[r2SCAN] monoclinic Hf2Zr2N3 in C2/m: ⟨q_Bader⟩(Hf) = 1.31 e, ⟨q_Bader⟩(Zr) = 1.68 e, ⟨q_Bader⟩(N) = -2.00 e
[r2SCAN+U+rVV10 shifted to the HSE06 gap] trigonal Mn2PdI6 in P-31m: calculated E_onset − E_g = 0.06 eV, photon energy at which the direct absorption coefficient reaches 10 μm⁻¹ = 1.72 eV, direct absorption coefficient at 589 nm = 1.1 per μm, photovoltaic efficiency limit of a 0.5 μm film from direct optical transitions = 25.0 %
[r2SCAN] orthorhombic GdIrSi in Pnma: g(E_F) = 0.33 per eV per atom
[r2SCAN] tetragonal ZrRhIr2 in P4/mmm: elastic shear modulus = 152 GPa, E = 383 GPa, Poisson's ratio σ = 0.26, D_calc = 15.6 g/cm^3, bulk modulus (K) = 270 GPa, Ranganathan–Ostoja-Starzewski anisotropy index = 0.45
[r2SCAN] tetragonal Zr2TiCu in P4/mmm: modulus of the titanium nuclear quadrupole coupling e²Qq/h = 3.07 MHz, frequency of the uppermost Ti NQR line = 0.659 MHz, V_zz(Cu) = -2.56 ×10²¹ V/m², EFG asymmetry parameter η at the Cu site = 0.00, modulus of the copper nuclear quadrupole coupling e²Qq/h = 13.6 MHz, frequency of the uppermost Cu NQR line = 6.81 MHz
[r2SCAN] MnAl2 in C2/c: Mn 3d orbital occupancy per atom = 5.9, centroid of the occupied Mn 3d PDOS (E_F = 0) = -2.21 eV, Al 3p orbital occupancy per atom = 2.3, centroid of the occupied Al 3p PDOS (E_F = 0) = -3.99 eV
[r2SCAN] Sr2Pd4Zn3Al in P-4m2: spectral width of the indefinite-permittivity range = 0.00 eV, mean ε2 over 800–2500 nm (interband only, no Drude term) = 43
[r2SCAN+rVV10] monoclinic La4CoN in C2/m: La 5d orbital occupancy per atom = 2.0, centroid of the occupied La 5d PDOS (E_F = 0) = -1.70 eV, La 4f orbital occupancy per atom = 0.2, centroid of the occupied La 4f PDOS (E_F = 0) = -1.69 eV, Co 3d orbital occupancy per atom = 7.9, centroid of the occupied Co 3d PDOS (E_F = 0) = -1.90 eV
[r2SCAN] Sc5Au2Sb in I4/mcm: optical reflectivity R at 450 nm = 35 %, optical reflectivity R at 550 nm = 45 %, optical reflectivity R at 633 nm = 51 %, optical reflectivity R at 650 nm = 51 %
[r2SCAN+rVV10] Cs2LaPrS4 in P2/m: electron density-of-states effective mass = 1.0 m_e, conduction-band effective DOS at 300 K = 2.6e+19 cm^-3, energy separation to the next conduction band = 0.02 eV, hole effective mass m_h* = 1.4 m_e, valence-band density-of-states effective mass = 2.9 m_e, effective density of states at the valence band edge at 300 K = 1.2e+20 cm^-3
[r2SCAN] Sc12FeAl3 in Cmmm: ⟨q_Bader⟩(Sc) = 0.94 e, ⟨q_Bader⟩(Fe) = -2.64 e, ⟨q_Bader⟩(Al) = -2.35 e
[r2SCAN] Ca5Au2Ga2 in Cmce: Au 5d orbital occupancy per atom = 9.9, centroid of the occupied Au 5d PDOS (E_F = 0) = -4.75 eV, Ga 4s orbital occupancy per atom = 1.5, centroid of the occupied Ga 4s PDOS (E_F = 0) = -5.90 eV, Ga 4p orbital occupancy per atom = 3.1, centroid of the occupied Ga 4p PDOS (E_F = 0) = -1.37 eV